Computed values

[r²SCAN+rVV10] AlN(0001), with three F for every four top Al atoms, surface Al atom (bonded to 3 N, and to Cl of the adsorbate; 1.7 Å below the adsorbate-free surface's top heavy atom) beside reacted SiH2Cl2 (split into ClH2Si (on Al and F) and Cl (on Al)), coverage 1.00 per nm² (remark: the slab has an unscreened polarization field; other products may be lower): minimum bond distance r_min(Al–N) = 1.90 Å, maximum Al–N bond length = 1.92 Å, Al–Cl bond length to the adsorbate = 2.12 Å